First-principles data

crystal, theory, remark, activation energy Ea (reference: reactants adsorbed separately) [eV]
CH₃NC* + O* → CH₂NC* + OH* on Mo(110), rev-vdW-DF2, this method missed its lab check, 1.74